{"compound": "β-trisilicon tetranitride", "system": "defect pair of a B dopant on a Si site and a C dopant on a N site (B_Si–C_N), most stable configuration of each charge state", "method": "r²SCAN", "remark": "not checked against measurements", "relaxation volume (charge 0) [Å³]": -5.2, "slope of the formation energy with tensile biaxial strain in the (001) plane (charge 0) [meV/%]": -63, "slope of the formation energy with tensile strain under uniaxial stress along [100] (charge 0, minimum over orientations) [meV/%]": -26, "slope of the formation energy with tensile strain under uniaxial stress along [100] (charge 0, maximum over orientations) [meV/%]": -12}